Computed values

Q: What does ωB97M-V//ωB97X-D3(BJ) give for gaseous W(O)Et4 (name: tetraethyloxotungsten)?
A: The C 2p share of the orbital emptied by vertical ionization is 54 %, the W 5d share of the orbital emptied by vertical ionization is 19 %, the O 2p share of the orbital emptied by vertical ionization is 13 %, the H 1s share of the orbital emptied by vertical ionization is 8 % and the root-mean-square radius of the orbital emptied by vertical ionization is 2.1 Å.